r2SCAN meta-GGA predicts that an In atom (with a share of the trapped electrons; neighbours O at 2.09, 2.11, 2.14 and 2.33 Å; nearest metal Ga at 2.63 Å; 1.98 Å from the defect) at an O vacancy holding one H (charge -1; as H on metal; the missing O was bonded to 2 In, 1 Ga and 1 Zn; nearest metals Zn at 1.7 Å, Ga at 1.7 Å, In at 2.0 Å, In at 2.3 Å and Zn at 3.2 Å) in a-InGaZnO4 (cooling rate 3 K/ps) (remark: a learned potential made the glass; it may ionize in a larger cell; metals trap two of the electrons, and in HSE06 such forms are almost never as stable as charge +1) has a gain of s electrons in the atom's sphere (relative to the same atom without the defect) of 0.09.